Computed values

[r2SCAN+rVV10] triclinic In2SnO5 [P-1], no spin: energy of formation = -1.78 eV/atom
[r2SCAN+U] tetragonal Cs13Fe17O32 [I-4]: energy of formation = -1.70 eV/atom
[r2SCAN+rVV10] orthorhombic ErZrSbO5 [Pcca]: energy of formation = -3.13 eV/atom
[r2SCAN+rVV10] rhombohedral CuHgPo2 [R-3m]: energy of formation = 0.09 eV/atom
[r²SCAN] orthorhombic Sr2In3N2 [Immm]: energy of formation = -0.54 eV/atom
[r2SCAN+rVV10] monoclinic La3MoAs5 [P2_1/m]: energy of formation = -1.10 eV/atom
[r2SCAN+rVV10] monoclinic MgZrSe3 [P2_1/m]: energy of formation = -1.50 eV/atom
[r²SCAN] cubic Co3GaC [Pm-3m]: energy of formation = 0.03 eV/atom
[r2SCAN+U+rVV10] rhombohedral CaCu6MnTc8O24 [R3]: energy of formation = -1.57 eV/atom
[r2SCAN+U+rVV10] triclinic Y2BiNiO6 [P1]: energy of formation = -2.53 eV/atom
[r²SCAN] monoclinic Li3In2Se4F [P2_1]: energy of formation = -1.44 eV/atom
[r2SCAN+rVV10] monoclinic Ga3CrTe6 [P2/c]: energy of formation = -0.39 eV/atom
[r²SCAN] orthorhombic CaNiN2 [Pccm]: energy of formation = -0.54 eV/atom
[r2SCAN+rVV10] orthorhombic Au3P2 [Cmcm], no spin: energy of formation = 0.02 eV/atom
[r2SCAN+rVV10] rhombohedral AgHgSe2 [R-3m]: energy of formation = -0.09 eV/atom
[r2SCAN+rVV10] rhombohedral MgAg4Bi2 [R-3m]: energy of formation = 0.03 eV/atom